{"compound": "α-quartz O₂Si", "space_group": "#154", "system": "interstitial Cu (Cuᵢ), charge +1, atom: Si with 4 O at 1.59 to 1.67 Å, 2.8 Å from the defect", "method": "r2SCAN ΔSCF", "remark": "such values missed their lab check; the frozen core may make Si's shifts 10 to 20% too large", "Si 2p BE shift vs. pristine crystal [eV]": 1.24, "initial-state Si 2p binding-energy shift with respect to the pristine crystal [eV]": 1.32, "final-state contribution to the Si 2p core-level shift relative to the perfect crystal [eV]": -0.08}
{"compound": "cleavage of the IrOF₂–F bond in gas-phase IrOF₃", "method": "CCSD(T)//ωB97X-D3(BJ)", "remark": "not checked against measurements; some of this molecule's thresholds have a large triples correction", "D_0 [eV]": 2.96}
{"compound": "Cu", "space_group": "#225", "system": "interstitial Cl (Clᵢ)", "method": "PBEsol + defect scattering theory", "dilute-limit defect resistivity per at.% [μΩ cm per at.%]": 8.16}
{"compound": "amorphous In-Ga-Zn oxide (In:Ga:Zn = 2:1:2)", "system": "Ga atom (neighbours O at 1.83, 1.88 and 1.89 Å; nearest metal Zn at 2.84 Å; 1.58 Å from the defect) with the most spin in its sphere at an O vacancy (charge +1; the missing O was bonded to 1 In and 2 Ga; nearest metals Ga at 1.6 Å, Ga at 2.0 Å, In at 2.5 Å, Zn at 3.4 Å and Zn at 3.5 Å)", "method": "LAK on r2SCAN geometries", "remark": "a learned potential made the glass; the structure isn't a minimum in HSE06; it may ionize in a larger cell; this form is never the stable one in HSE06", "l = 0 component of the spin population in the atom's PAW augmentation sphere [electrons]": 0.147, "p-projected spin density integrated over the atomic PAW sphere [electrons]": 0.129, "d component of the site-projected spin magnetisation (PAW sphere) [electrons]": -0.001}
{"compound": "substrate-free ZrO₂ film with a thickness of 6 cation layers, cut parallel to the (001) plane of the polar Pca21 crystal", "system": "polar axis along c, uptake of 1 HCl per face per 27 Å² cell, face polarity as cut", "method": "one-shot HSE06 on r2SCAN+rVV10 orbitals and geometries", "remark": "not checked against measurements", "bulk energy difference ΔE, parent phase minus monoclinic (P21/c) phase [meV per cation]": 62.4}
{"compound": "PH₂ adsorption on Ni-terminated δ-Ni₂Si(100), axes ordered b < a < c", "method": "rev-vdW-DF2", "Bader net charge Q_ads [e]": -0.06, "ΔΦ_ads at an area of 1.05 nm² per adsorbate [eV]": -0.10, "highest-frequency harmonic mode of the adsorbate [cm^-1]": 2322}
{"compound": "amorphous TiO2 with 4.1 OH per nm²", "system": "reaction O-H* + MoO2Cl2 → O-MoO2Cl* + HCl, 1.46 nm² cell", "method": "r2SCAN+rVV10", "remark": "one patch of a glass that a learned potential made", "Bader atomic charge of the H atom taking part in the reaction, at the transition state [e]": 0.48, "Bader atomic charge of the Mo atom taking part in the reaction, at the transition state [e]": 2.61, "Bader atomic charge of the Cl atom taking part in the reaction, at the transition state [e]": -0.54}
{"compound": "sapphire (Al₂O₃)", "system": "S incorporated on the O sublattice (S_O), total magnetic moment 0 μB for q = +2 and 1 μB for q = +1", "method": "HISS + one-dimensional multiphonon theory with HSE06 coupling", "remark": "one charge is never the lowest (negative U); a lower electronic state was found; one vibration describes it poorly; other routes probably dominate; such values missed their lab check badly, and real capture can be far faster", "direct MPE electron capture cross section at room temperature (initial charge +2) [cm²]": 6.1e-24}
{"compound": "otherwise clean Si(001)-2×1", "system": "reaction I* + H* → HI(g) (recombinative desorption) at the two atoms of one dimer (Si-I and Si-H), 2.36 nm² cell", "method": "r2SCAN+rVV10", "ZPE contribution to the reaction energy, taken to the separated products [eV]": -0.10}
{"compound": "amorphous In-Ga-Zn-O (In:Ga:Zn = 1:3:2)", "system": "O atom (neighbours Ga at 1.83 Å (which has 3 O), Ga at 1.86 Å (4 O), Zn at 1.94 Å (4 O); 3.04 Å from the defect) at an O vacancy (charge +1; the missing O was bonded to 3 Ga; nearest metals Ga at 1.9 Å, Ga at 1.9 Å, Ga at 2.1 Å, Ga at 3.5 Å and Ga at 3.6 Å)", "method": "r²SCAN", "remark": "a learned potential made the glass; this form is never the stable one in HSE06", "l = 0 component of the spin population in the atom's PAW augmentation sphere [electrons]": 0.006, "p-projected spin density integrated over the atomic PAW sphere [electrons]": 0.049}
{"compound": "splitting of CHCHCCH* into co-products CHCHC* and CH* on the (111) face of rhodium", "method": "harmonic transition-state theory on r2SCAN+rVV10//rev-vdW-DF2", "remark": "the same calculation in rev-vdW-DF2 missed its lab check on barriers; the slab's lower magnetic state isn't used", "log10 of the rate constant of the forward reaction in s⁻¹ at 200 °C": 0.3, "log10 of the rate constant of the forward reaction in s⁻¹ at 300 °C": 2.5, "log10 of the rate constant of the forward reaction in s⁻¹ at 400 °C": 4.1, "base-10 logarithm of the per-site reverse rate constant in s⁻¹ at 300 °C and unit coverages": 0.0}
{"compound": "lone tantalum atom on a free-standing one-layer 1H-WSe₂ membrane with a top-side Se vacancy dimer", "method": "rev-vdW-DF2 on r2SCAN+rVV10 geometries", "remark": "not checked against measurements; from below, a trap on the path costs more to leave; assumes that the spin changes freely; this method shows no barrier at that structure", "energy barrier for penetration through the sheet from below, measured from the landing site [eV]": -0.06}
{"compound": "a-InGaZnO₄ at a low density of 5.53 g/cm³", "system": "O atom (bonded to 1 In and 2 Zn; 3.83 Å from the defect) at interstitial H (charge +1; as a hydroxyl; nearest metals Zn at 2.4 Å, Ga at 2.6 Å, Ga at 2.6 Å, In at 3.1 Å and Zn at 3.2 Å)", "method": "r²SCAN", "remark": "not checked against measurements; a learned potential made the glass; without the cell's charged background, about 0.2 eV higher per unit of positive charge; with the core hole its sign may differ", "initial-state chemical shift of the O 1s binding energy from its mean in the defect-free film [eV]": 0.06, "change in the atom's initial-state O 1s binding energy on introducing the defect [eV]": 0.00}
{"compound": "amorphous In-Ga-Zn-O (In:Ga:Zn = 3:1:1)", "system": "Zn atom (bonded to 5 O; to 4 O without the defect; 3.71 Å from the defect) at an O vacancy (charge 0; the missing O was bonded to 2 In and 1 Zn; nearest metals In at 1.7 Å, Zn at 1.8 Å, In at 1.9 Å, In at 3.3 Å and Zn at 3.3 Å)", "method": "HSE06 on r2SCAN geometries", "remark": "such values missed their lab check; a learned potential made the glass; it may ionize in a larger cell; includes a lasting rearrangement of the glass", "⁶⁷Zn quadrupolar coupling constant C_Q [MHz]": -16.4}
{"compound": "wurtzite GaN with Be on 8.33% of the cation sites and Zr on 8.33% of the cation sites", "system": "stress-free, one quasi-random Ga40Be4Zr4N48 cell", "method": "r2SCAN+rVV10", "remark": "not checked against measurements", "thickness-mode electromechanical coupling coefficient kt² [%]": 2.8}
{"compound": "gaseous InH3(OMe2)", "system": "name: (dimethyl ether)trihydridoindium", "method": "ωB97M-V//ωB97X-D3(BJ)", "remark": "not checked against measurements", "vertical ionization energy [eV]": 9.76, "AEA to a weakly bound anionic complex of fragments [eV]": 0.14, "anion VDE (anion is a weakly bound complex of fragments) [eV]": 1.33}
{"compound": "substrate-free HfO₂ film with a thickness of 8 cation layers, cut parallel to the (011) plane of the polar Pca21 crystal", "system": "polarized along c, with OH⁻ and H⁺ bound to the positive and negative surfaces respectively, each at a coverage of 1 per 37 Å²", "method": "PBEsol on r2SCAN+rVV10 geometries", "remark": "not checked against measurements", "surface energy γ (mean of both faces, relative to the crystal and free H2O at 0 K) [J/m2]": 1.15, "E − E_ref (ref.: bulk monoclinic P21/c with isolated H₂O at 0 K) [meV per cation]": 392.3, "bulk energy difference ΔE, parent phase minus monoclinic (P21/c) phase [meV per cation]": 60.0}
{"compound": "monoclinic HfO₂(001) sandwiched between TaN(001) electrodes", "system": "O atom (bonded to 2 Hf at 1.91 to 1.94 Å with an angle of 134°; 3.2 Å into the monoclinic HfO2(001) from the electrode's outer plane) in a stack", "method": "LAK ΔSCF on r2SCAN geometries", "remark": "atoms' shifts narrowly missed their lab check; one small model of the interface; the stack has a lower, rebuilt form; the shift's zero is unsure by a few tenths of an eV", "O 1s BE shift (reference: mean peak position in monoclinic HfO₂(001), 3–5.5 Å from the metal) [eV]": -0.72}
{"compound": "antipolar orthorhombic (Pbca) ZrO2 with In on 12.5% of the cation sites and compensating vacancies on 3.12% of the O sites", "system": "stress-free, one quasi-random Zr28In4O62 cell", "method": "GGA-PBEsol", "remark": "not checked against measurements", "relative energy with respect to the ferroelectric Pca2_1 phase [meV per formula unit]": -3.7}
{"compound": "InP", "space_group": "#216", "system": "(110) APB, periodic faults 29 Å apart, at +2% equibiaxial in-plane strain, after lateral sliding from ideal registry", "method": "TASK on r2SCAN geometries", "remark": "not checked against measurements; a shift away from the gap comes only from the repetition", "computed decrease in band gap [eV]": 0.430, "VBM shift relative to the perfect crystal [eV]": 0.434, "ΔEc relative to the perfect crystal (positive = higher in energy) [eV]": 0.004}
{"compound": "wurtzite Zn₀.₆₇Mg₀.₃₃O doped with 8.33% Ca on the cation sites", "system": "cell and ions relaxed to zero stress, single Zn₂₈Mg₁₆Ca₄O₄₈ SQS cell", "method": "DFT-LDA", "remark": "not checked against measurements", "open-circuit longitudinal sound velocity along the c axis [km s⁻¹]": 6.64}
{"compound": "reaction C2H2* → 2 CH* on Mo/Si-terminated tetragonal MoSi2(110)", "method": "RPBE//rev-vdW-DF2", "forward barrier Ea,fwd, referenced to the adsorbed reactant [eV]": 1.74, "transition-state energy referenced to the vapor-phase reactant [eV]": -0.66}
{"compound": "surface reaction TiH(NH₂)F(a) → Ti(NH₂)F(a) + H(a) over TiN(100)", "method": "non-spin-polarized r2SCAN+rVV10//rev-vdW-DF2 in VASP", "remark": "the same calculation in rev-vdW-DF2 missed its lab check; these minima needn't be the lowest", "Ea,fwd (from the adjacent pre-TS minimum) [eV]": 1.145, "ETS − E(local minimum just after the TS) [eV]": 0.430}
{"compound": "SiBr* + H* → HBr* + Si* on an Si-terminated NbSi₂(101̄2) slab", "method": "rev-vdW-DF2", "remark": "not checked against measurements", "reaction energy with each species adsorbed separately [eV]": 1.60}